Simulation summary

Within PBEsol on r2SCAN geometries, a K-for-W substitution in tetragonal tungsten silicide in I4/mmm (Δμi ≤ 0 and vacancy E_f ≥ 0 as the only bounds on the rich limits, no limits from other compounds) (remark: not checked against measurements; may not be converged with the cell's size) is found to have a K impurity formation energy in the W-rich limit, referenced to bulk K of 7.70 eV and a K impurity formation energy in the Si-rich limit, referenced to bulk K of 6.36 eV. Within r2SCAN+rVV10//rev-vdW-DF2, the reaction Ru(C2H5)Cp(CO)2* → RuCp(CO)2* + C2H5* on Ru(10-15) precovered with 4.1 C2H5 per nm² (cell cross-section 1.69 nm^2) (remark: the same calculation in rev-vdW-DF2 missed its lab check on clean surfaces' barriers; it binds differently on the clean surface) is found to have a ΔΔE_TS (covered − clean, each vs. gas phase) of 1.12 eV. Within LAK on r2SCAN geometries, an O atom (bonded to 2 In and 2 Zn at 1.97 to 2.36 Å) in amorphous In-Zn oxide (In:Zn = 1:1) (defect-free, quenched sample 6) (remark: such values missed their lab check; a learned potential made the glass) is found to have a ¹⁷O quadrupole coupling constant (C_Q) of 2.58 MHz. the reaction SiH3N(CH3)2* → N(CH3)2* + SiH3* on Si-terminated Mo3Si(110) precovered with 3.7 PF3 per nm² (1.35 nm² cell) was studied in harmonic transition-state theory on RPBE//rev-vdW-DF2 (remark: the layer rearranges into a higher form than its reference, and a lower one may exist; may be too fast, as any rise to the separated fragments isn't counted; the reactant is unbound in this method, so this means little), where its 200 °C forward rate constant, log10(k/s⁻¹) equals -1.0, its 300 °C forward rate constant, log10(k/s⁻¹) equals 1.7 and its 400 °C forward rate constant, log10(k/s⁻¹) equals 3.6. Within transition-state theory on r2SCAN+rVV10, the reaction Si-O + H2 → Si-H + H-O of one molecule with one Si-O bond in a-Zn2SiO4 (at one 1.6 Å bond between the attacked Si (bonded to 4 O) and the leaving O (bonded to 1 Si and 1 Zn, bond angle 109°), selected for its low transition state) (remark: not checked against measurements; a learned potential made the glass; reducing the cations instead may be far more favourable; the highest of 2 saddles; includes the molecule's move from another atom, where it may react more easily; rough, as the saddle's unstable mode wasn't resolved; a higher saddle may lie on the way; no tunnelling or back reaction) is found to have a log10 of the attempt frequency in s⁻¹ at 25 °C, including the zero-point energy factor of 12.6, a log10 of the attempt frequency in s⁻¹ at 400 °C, including the zero-point energy factor of 12.5 and a log10 of the attempt frequency in s⁻¹ at 900 °C, including the zero-point energy factor of 12.4. Within DFT-HSE06, a defect pair of a Sc-for-Ga substitution and a N vacancy in wurtzite gallium mononitride in P6_3mc (charge -1, spin 1, about Cs symmetry, nucleus: Ga with 3 N at 1.99 to 2.01 Å, 2.89 Å from the atom with the most spin, mean of 2 alike) (remark: the ground state is unsure) is found to have a ⁶⁹Ga nuclear quadrupole coupling eQV_zz/h of -12.3 MHz, an electric field gradient asymmetry parameter of 0.67, a ∫(ρ↑ − ρ↓) dV over the atom's Voronoi cell of 0.270 electrons, a s-projected spin magnetization within the atom's PAW sphere of 0.074 electrons, a p-projected spin magnetization within the atom's PAW sphere of 0.077 electrons and a d-orbital spin population in the atom's PAW sphere of 0.012 electrons. Within r2SCAN ΔSCF on r2SCAN+rVV10 geometries, an F atom (in F4Mo; bonded to Mo, and to Ga of the surface; F-Mo 2.15 Å, F-surface Ga 1.87 Å) of reacted MoF6 (split into F4Mo (on Ga and O) and 2 × F (on Ga)) on clean (010) surface of β-Ga2O3 (adsorbate coverage of 0.73 per nm²) (remark: its lab check passed, but had no case like this; the surface is metastable, as it has a lower form; other products may be lower) is found to have a F 1s core-level binding energy (CLBE, from the surface's pre-adsorption vacuum level, aligned to one measured peak) of 691.36 eV. CH2CNH on (010)-oriented NiSi with a mixed Ni/Si terminating layer (crystal axes chosen so that b < a < c) was studied in RPBE//rev-vdW-DF2 (remark: the same calculation in rev-vdW-DF2 missed its lab check), where its binding energy to the surface (negative if bound) equals -1.92 eV and its formation energy taking CH4(g), NH3(g) and H2(g) as reference states equals 2.51 eV. Within LAK ΔSCF on r2SCAN geometries, an O atom (neighbours Zn at 1.85 Å (which has 3 O), Zn at 2.03 Å (4 O), Zn at 2.07 Å (4 O), In at 2.18 Å (5 O)) in amorphous In-Ga-Zn-O (In:Ga:Zn = 1:3:6) (defect-free quenched configuration #8) (remark: not checked against measurements; a learned potential made the glass) is found to have an O 1s binding energy relative to the average for oxygen in the defect-free film of -0.02 eV. Within r2SCAN+rVV10, an unsupported (011) nanosheet comprising 8 cationic layers of m-Hf0.5Zr0.5O2 (P21/c) (Hf and Zr on alternating planes, each surface covered with 1 HCl per 38 Å² cell) (remark: not checked against measurements; sensitive to the arrangement of H) is found to have a mean bond length of Cl bound to 1 cation (at the face with the lower vacuum level) of 2.38 Å, a mean Bader charge of Cl bound to 1 cation (at the face with the lower vacuum level) of -0.68 e, an average metal–oxygen bond distance for O bonded to 3 cations on the side with the lower vacuum level of 2.10 angstrom, an average QTAIM atomic charge of O coordinated to 3 cations at the surface with the lower vacuum level of -1.31 e, an average cation–OH bond length for OH coordinated to 2 cations on the lower-vacuum-level face of 2.17 angstrom and an average Bader charge of OH bonded to 2 cations on the surface with the lower vacuum level of -0.68 e. Within harmonic transition-state theory on optB88-vdW//rev-vdW-DF2, the reaction Ti(NH3)CpCl2* → Ti(NH3)CpCl* + Cl* on N/Ti-terminated TiN(100) (remark: the same calculation in rev-vdW-DF2 missed its lab check on barriers) is found to have a 200 °C forward rate constant, log10(k/s⁻¹) of 10.7, a 300 °C forward rate constant, log10(k/s⁻¹) of 11.1 and a 400 °C forward rate constant, log10(k/s⁻¹) of 11.3. a single interstitial Co atom in a-Al2SiO5 (Fermi level at the middle of the band gap) was studied in PBEsol on r2SCAN geometries (remark: not checked against measurements; a learned potential made the glass), where its thermodynamically stable charge state equals 1 e. the gas-phase WH3Cl3···AlH3 adduct formed prior to ligand exchange to WH4Cl2 and AlH2Cl (calculated as a singlet) was studied in ωB97M-V//ωB97X-D3(BJ) (remark: not checked against measurements), where its enthalpy at 298 K with respect to the infinitely separated reactants equals -113.7 kJ mol⁻¹. The V_Ni–H complex in cubic nickel disilicide in Fm-3m was studied in PBEsol on rescaled r2SCAN geometries (remark: not checked against measurements), where its base-10 logarithm of the number of vacancies per host atom needed to bind half of the hydrogen atoms at 100 °C equals -7.9, its base-10 logarithm of the number of vacancies per host atom needed to bind half of the hydrogen atoms at 400 °C equals -5.0 and its base-10 logarithm of the number of vacancies per host atom needed to bind half of the hydrogen atoms at 800 °C equals -3.4. Within HSE06-D3//r2SCAN+rVV10, EtOH adsorbed on β-Si3N4(0001) with 6.0 Si-H and 6.0 NH per nm² (coverage 0.67 per nm², intact) (remark: not checked against measurements) is found to have a ΔE_ads (negative means binding) of -0.54 eV. An ordered monolayer of the thiol C7H8S (R-SH → RS* + ½ H2, R = benzyl) on bare Al(111) (4.15 molecules per nm², 2 per cell) was studied in BEEF-vdW on rev-vdW-DF2 geometries (remark: this kind of calculation missed its lab check; such changes were mostly too negative; a thicker slab binds a little more weakly), where its Φ_coated − Φ_uncoated equals -0.69 eV. (Ca, Si)-codoped Al0.67Sc0.33N in the rocksalt structure (8.33% and 8.33% of cation sites, respectively) (stress-free, Al24Sc16Si4Ca4N48 SQS supercell, one configuration) was studied in DFT-PBEsol (remark: the same calculation in r2SCAN+rVV10 missed its lab check), where its energy referenced to the wurtzite polymorph equals 99.4 meV per formula unit. Within r2SCAN+rVV10 with HSE06 band edges, the Mn interstitial in trigonal tellurium (remark: a lower state may be missing; a further charge may be stable; this method missed its lab check) is found to have a most positive stable charge state of 2 e and a lower limit of the stable charge states of 0.00 e. An O atom (neighbours Ga at 1.85 Å (which has 4 O), Zn at 1.95 Å (4 O), In at 2.14 Å (6 O); 2.57 Å from the defect) at interstitial H (charge -1; as H on metal; nearest metals In at 1.8 Å, Ga at 2.0 Å, Zn at 2.0 Å, Ga at 2.8 Å and Ga at 3.1 Å) in amorphous In-Ga-Zn-O (In:Ga:Zn = 3:2:1) was studied in HSE06 ΔSCF on r2SCAN geometries (remark: not checked against measurements; a learned potential made the glass; usually not the lowest form at this charge; without the cell's charged background, about 0.2 eV higher per unit of positive charge), where its O 1s binding energy relative to the average for oxygen in the defect-free film equals -0.38 eV. gaseous Se(tBu)Cl (name: (tert-butyl)chloroselenium) was studied in G0W0@ωB97X-D3(BJ)//ωB97X-D3(BJ), where its IE of occupied level 7, numbered from the top with degenerate levels merged equals 13.6 eV, its IE of occupied level 8, numbered from the top with degenerate levels merged equals 14.3 eV, its IE of occupied level 9, numbered from the top with degenerate levels merged equals 15.6 eV, its IE of occupied level 10, numbered from the top with degenerate levels merged equals 16.0 eV and its IE of occupied level 11, numbered from the top with degenerate levels merged equals 18.2 eV. the reaction Ir(cod)(Cp)* → Ir(cyclo[CCHCHCHCH])(cod)* + H* on Ir(211) precovered with 1.6 (Cp) per nm² (1.82 nm² cell, cod: 1,5-cyclooctadiene) was studied in optB88-vdW//rev-vdW-DF2 (remark: the same calculation in rev-vdW-DF2 missed its lab check on clean surfaces' barriers; an adsorbate's ring lies on the surface, and has nearly left its metal; the barrier may be far too high, as the path may not begin at the reactant's lowest pose), where its reaction barrier measured from the adsorbed reactant equals 1.02 eV. cubic vanadium(III) nitride in Fm-3m was studied in DFT-r2SCAN (remark: in r2SCAN the structure is unstable, or nearly so, even before it's strained), where its cell parameter a equals 4.099 angstrom. Experiment gives it a = 4.13 Å (NaCl type). the second transition state in the aqueous cleavage of the Ge-O bond of Ge(OH)3-OSiH3 (a cluster model of SiGe's oxide) by H3PO4 (2 further explicit waters, etchant at 1 mol/L, associative path; at this point: H transfer) was studied in B3LYP-D4/C-PCM, where its r(Ge–O_leaving) equals 1.954 angstrom and its magnitude of the imaginary vibrational frequency equals 441 cm-1. Within rev-vdW-DF2, subsurface interstitial H under the Rh(110) surface (1.6 H atoms/nm², most stable site 2.15 to 4.3 Å deep) is found to have a dissociative absorption energy of gaseous H2 per H atom (negative for exothermic uptake) of 0.36 eV.